{"compound": "vacuum-separated HfO₂ (110) slab containing 8 cation layers and constructed from the monoclinic structure (space group P21/c)", "system": "adsorbate density 3 HCl/38 Å² on each face", "method": "r²SCAN+rVV10", "remark": "not checked against measurements; some molecules are loosely bound and turn easily; sensitive to the arrangement of H", "mean bond length in cation layer 7 (counted from the face with the higher vacuum level) [Å]": 2.149, "mean bond length in cation layer 8 (counted from the face with the higher vacuum level) [Å]": 2.197}
{"compound": "unsupported 8-cation-layer (011) slab cleaved from ferroelectric o-Hf₀.₅Zr₀.₅O₂ (Pca21)", "system": "polar axis c, Hf and Zr in alternate planes, with 1 × (O replaced by N on the positive face and H⁺ added on the negative face) per 37 Å² cell", "method": "r²SCAN+rVV10", "remark": "not checked against measurements", "mean bond length in cation layer 7 (counted from the polarization's positive face) [Å]": 2.146, "mean bond length in cation layer 8 (counted from the polarization's positive face) [Å]": 2.087}